DFT results

Compound & Case & Theory & Remark & Log10 of the desorption rate constant in s⁻¹ (200 °C) & Log10 of the desorption rate constant in s⁻¹ (300 °C) & Log10 of the desorption rate constant in s⁻¹ (400 °C) \\
\hline
SiCl3I adsorbed on Si-terminated NiSi2(111) & - & detailed balance with unit sticking on r2SCAN+rVV10//rev-vdW-DF2 & the same calculation in rev-vdW-DF2 missed its lab check on binding energies & 11.9 & 12.7 & 13.2 \\
SiCl3OCH(CH3)2 adsorbed on Si-terminated C54-TiSi2(111) & - & detailed balance with unit sticking on rev-vdW-DF2 & this method missed its lab check on binding energies & 11.8 & 12.7 & 13.3 \\
HN(CH$_3$)$_2$(ads) on NbSi$_2$(10-12) with Si termination & - & detailed balance with unit sticking on r2SCAN+rVV10//rev-vdW-DF2 & the same calculation in rev-vdW-DF2 missed its lab check on binding energies & 4.3 & 6.4 & 7.9 \\
CH3C(CH2)NH2 adsorbed on Al/Ni-terminated NiAl(110) & - & detailed balance with unit sticking on r2SCAN+rVV10//rev-vdW-DF2 & the same calculation in rev-vdW-DF2 missed its lab check on binding energies & 6.9 & 8.6 & 9.7 \\
N$_2$ adsorbed on the Pt (111) facet & - & detailed balance with unit sticking on rev-vdW-DF2 & this method missed its lab check on binding energies & 12.4 & 12.8 & 13.1 \\
MoF4 adsorbed on Mo/Si-terminated tetragonal MoSi2(110) & - & detailed balance with unit sticking on RPBE//rev-vdW-DF2 & the same calculation in rev-vdW-DF2 missed its lab check on binding energies & -7.8 & -3.2 & 0.1 \\
HN(CH$_3$)$_2$* on the Mo/N-terminated β-Mo$_2$N(001) surface & - & detailed balance with unit sticking on rev-vdW-DF2 & this method missed its lab check on binding energies & 2.1 & 4.7 & 6.4 \\
TaBr$_3$ adsorbed on the N termination of epsilon-TaN(10-11) & - & detailed balance with unit sticking on optB88-vdW//rev-vdW-DF2 & the same calculation in rev-vdW-DF2 missed its lab check on binding energies & -43.9 & -32.9 & -25.3 \\
Al(CH3CH(CH2)CH3)2(EtCp) adsorbed on Al/Co-terminated CoAl(110) & - & detailed balance with unit sticking on optB88-vdW//rev-vdW-DF2 & the same calculation in rev-vdW-DF2 missed its lab check on binding energies; the program warned about an electronic state & -10.9 & -5.4 & -1.5 \\
Si-terminated TiSi(210) (lattice constants b < c < a) with adsorbed TiCl$_3$ & - & detailed balance with unit sticking on r2SCAN+rVV10//rev-vdW-DF2 & the same calculation in rev-vdW-DF2 missed its lab check on binding energies & -14.3 & -8.7 & -4.8 \\
CH$_3$NH$_2$ on δ-Ni$_2$Si(100), Ni-terminated, in the b < a < c axis setting & - & detailed balance with unit sticking on optB88-vdW//rev-vdW-DF2 & the same calculation in rev-vdW-DF2 missed its lab check on binding energies & 2.0 & 4.5 & 6.2 \\
MoF$_6$ adsorbed on the Mo (111) facet & - & detailed balance with unit sticking on optB88-vdW//rev-vdW-DF2 & the same calculation in rev-vdW-DF2 missed its lab check on binding energies & -22.8 & -16.4 & -12.0 \\
Al(N(CH$_3$)$_2$)2(Me-amd) adsorbate on the (Al,Rh)-terminated RhAl(110) slab & Me-amd: N,N'-dimethylacetamidinate & detailed balance with unit sticking on rev-vdW-DF2 & this method missed its lab check on binding energies & -3.2 & 1.4 & 4.6 \\
Al(CH3CH(CH2)CH3)2(acac) adsorbed on Al/Ir-terminated IrAl(110) & acac: acetylacetonate & detailed balance with unit sticking on optB88-vdW//rev-vdW-DF2 & the same calculation in rev-vdW-DF2 missed its lab check on binding energies & 0.5 & 4.3 & 6.9 \\
Al(C$_2$H$_5$)$_3$* on Al-terminated θ-CuAl$_2$(001) & - & detailed balance with unit sticking on r2SCAN+rVV10//rev-vdW-DF2 & the same calculation in rev-vdW-DF2 missed its lab check on binding energies & 4.3 & 6.7 & 8.3 \\
HCOOH adsorbed on Ru(10-15) & - & detailed balance with unit sticking on RPBE//rev-vdW-DF2 & the same calculation in rev-vdW-DF2 missed its lab check on binding energies; some starts fell apart, so it may be short-lived & 12.0 & 12.9 & 13.4 \\